First-principles data

Compound  Case  Theory  Remark  Result
hydroxylated monoclinic HfO2(-111), with 2.3 terminal OH, 2.3 bridging OH and 2.3 H2O per nm²  F atom (bonded to Mo, and to Hf of the surface; accepting an H bond from O; F-Mo 2.12 Å, F-surface Hf 2.16 Å; one of 2 alike) of intact adsorbed MoF6, coverage 0.76 per nm²  r2SCAN on r2SCAN+rVV10 geometries  a bond of the surface opens  Bader charge of F (ground state) -0.71 e; Bader charge of F (with the core hole, counting its charge) -0.02 e; adsorbate's gain of Bader electrons with the core hole (which overstates the charge transfer) 0.26; range of the initial-state F 1s shifts over the like atoms (highest less lowest) 0.21 eV
partially F-terminated AlN(0001) (three F to every four top Al atoms)  surface F atom (bonded to Al; 0.1 Å below the adsorbate-free surface's top heavy atom; F-Al 1.68 Å) beside intact adsorbed HCl, surface coverage 1.00 nm⁻²  r2SCAN on r2SCAN+rVV10 geometries  the slab has an unscreened polarization field; at best metastable, as a reacted form is lower; a bond of the surface opens  Bader charge of F (ground state) -0.87 e; Bader charge of F (with the core hole, counting its charge) -0.02 e
In2O3(111) (bixbyite, hydroxylated, bridging OH: 3.4 nm⁻²)  F atom (in C2F3O2; bonded to C; one of 3 alike) of the adsorbed product of the step OH* + CF3COOH → O2CCF3* + H2O, surface coverage 0.56 nm⁻²  r2SCAN on r2SCAN+rVV10 geometries  the product may have lower forms  Bader charge of F (ground state) -0.67 e; Bader charge of F (with the core hole, counting its charge) 0.07 e; adsorbate's gain of Bader electrons with the core hole (which overstates the charge transfer) 0.11; range of the initial-state F 1s shifts over the like atoms (highest less lowest) 0.10 eV